We ran r2SCAN+U on Na<sub>3</sub>Ni(CO<sub>3</sub>)(PO<sub>4</sub>) (sodium nickel carbonophosphate) in P2<sub>1</sub>/m, monoclinic (at 300 K) and found that its a-axis κ<sub>ph</sub> within one 100 nm crystallite is 1.9 W/m-K, its κ<sub>L</sub> ∥ b (within one 100 nm grain) is 2.3 W/m-K and its intragranular κ<sub>lat</sub> along the c axis (grain size 100 nm) is 1.8 W/m-K. We ran DFT (r2SCAN) on SrHgCd2F8 in Pmmm and found that its principal EFG component V<sub>zz</sub> at the Hg site is -3.34 ×10²¹ V/m² and its electric field gradient asymmetry η at the mercury nucleus is 0.79. We ran HSE06 + SOC on CB electrons in SrTa<sub>4</sub>O<sub>11</sub> in P6<sub>3</sub>22, hexagonal and found that its (S²σ/τ)_max at T = 300 K is 9.0 ×10¹⁰ W/(m K² s), its (S²σ/τ)_max at T = 600 K is 13 ×10¹⁰ W/(m K² s) and its (S²σ/τ)_max at T = 900 K is 17 ×10¹⁰ W/(m K² s). We ran r2SCAN + SOC on MnNi<sub>6</sub>Rh<sub>2</sub> in C2/m, monoclinic and found that its m<sub>orb</sub>(Mn) for M ∥ b is 0.020 Bohr magnetons, its m<sub>orb</sub>(Rh) for M ∥ b is 0.033 Bohr magnetons, its orbital moment of Mn with magnetisation in the [0.58 0 1] direction is 0.022 Bohr magnetons and its orbital moment of Rh with magnetisation in the [0.58 0 1] direction is 0.034 Bohr magnetons. When Y<sub>2</sub>CoIr<sub>4</sub>P<sub>3</sub> in P-4m2, tetragonal is calculated with r2SCAN + SOC, the anisotropy constant K is -0.29 MJ/m³ and the anisotropy energy E<sub>ani</sub> is -0.29 meV per magnetic atom. We ran HSE06 + SOC on CdC<sub>6</sub>O<sub>4</sub>Cl<sub>2</sub>·3H<sub>2</sub>O in C2/c, monoclinic and found that its undoped Seebeck coefficient at 900 K in the density-of-states scattering model is 596 μV/K. We ran DFT (r2SCAN) on PdPt<sub>2</sub>B in Imma, orthorhombic and found that its electric field gradient asymmetry η at the boron nucleus is 0.36. We ran hybrid DFT (HSE06) on Mo on In's site in amorphous InGaZnO4 (mean over sites) (remark: this method missed its lab check; a learned potential made the glass) and found that its vertical trap level above the valence band edge for q = +2 → +3 is 0.57 eV, its vertical (Franck–Condon) +2 → +3 transition level below the CBM is 2.12 eV, its vertical trap level above the valence band edge for q = +1 → +2 is 1.21 eV, its vertical (Franck–Condon) +1 → +2 transition level below the CBM is 1.48 eV, its vertical trap level above the valence band edge for q = 0 → +1 is 1.95 eV and its vertical (Franck–Condon) 0 → +1 transition level below the CBM is 0.74 eV.